According to r2SCAN+U, HfO$_{6}$V$_{4}$ (Pnma) has a modulus of rigidity (G) of 88 GPa and a tensile modulus of 225 GPa. At the r2SCAN level, AlBiO$_{6}$Te (Pna2$_{1}$) shows a magnetization M of 0.0 μB per atom. At the r2SCAN level, La3GdW6O24 (P1) shows a compression modulus of 64 GPa. According to HSE06, Cr$_{2}$HfO$_{8}$ (P-3m1) has a computed bandgap energy of 3.4 eV. According to r2SCAN, Co$_{3}$MnNbTe$_{4}$ (Cm) has a crystallographic density D$_{x}$ of 7.02 g/cc and an E$_{coh}$ per atom of 3.87 eV atom⁻¹. According to the study of doping limits (r2SCAN, against HSE06's band edges), BiCs$_{3}$O$_{3}$ (P2$_{1}$3) has an n-type doping limit below the conduction band minimum of 0.61 eV. At the the study of doping limits (r2SCAN+rVV10, against HSE06's band edges) level, NSbThZn (P4/nmm) shows a p-type doping limit relative to the valence band maximum of -1.11 eV and an n-type doping limit below the conduction band minimum of 0.13 eV. At the r2SCAN level, the (011) surface of BeZrF6 (Pnma) shows an E$_{ads}$ of CO (r2SCAN) of -0.38 eV. According to r2SCAN, CGaMn$_{3}$ (Cmcm) has a modulus of rigidity (G) of 93 GPa and a tensile modulus of 227 GPa. According to r2SCAN, N$_{6}$Ta$_{5}$ (P6$_{3}$22) has a modulus of rigidity (G) of 187 GPa and a tensile modulus of 468 GPa. According to PBEsol, harmonic, NbRuSi$_{2}$ (Pnma) has a PBEsol frequency of the lowest zone-center optical mode (imaginary given as negative) of 81 1/cm, a PBEsol maximum zone-center phonon frequency without the nonanalytic term of 480 1/cm, a PBEsol frequency of the softest cell-doubling mode (negative values denote imaginary modes) of 62 1/cm, a GGA-PBEsol frequency of the leading phonon instability (negative, 0 if absent) of 0 1/cm, a maximum lattice vibrational frequency at the PBEsol level of 484 1/cm and a PBEsol mean phonon frequency ⟨ω⟩ of 251 1/cm. According to PET-MAD, on structures that it relaxed and DFT didn't, the (001) surface of In27Bi25O (P1) (remark: on the InBi11 side of (001), with the saddle 0.23 eV below the gas) has an activation energy for dissociative chemisorption of H$_{2}$O(g) (ML potential energies and geometries) of 0.00 eV. According to r2SCAN, a (100) slab of GaHfRh$_{2}$ (I4/mmm) has an E$_{vac}$ − E$_{F}$ of 4.2 eV. At the r2SCAN+rVV10 level, Cd$_{3}$I$_{5}$ (C2/m) shows a V/N of 37 Å3/atom. According to the study of doping limits (r2SCAN, against HSE06's band edges), ordered MgTe$_{0.25}$Se$_{0.75}$ (P-6m2) has a p-type doping limit relative to the valence band maximum of -0.48 eV and an n-type doping limit below the conduction band minimum of 0.21 eV. At the r2SCAN level, Hf$_{11}$N$_{10}$Sn$_{2}$ (P-6m2) shows a compression modulus of 202 GPa.